Q: What does r2SCAN give for PNO [I212121]?
A: The theoretical smallest direct gap is 6.327 eV.

Task: estimate the PBEsol result for Rb2Ra2S3 [C2/m].
Answer: mean electron effective mass 0.37 m_e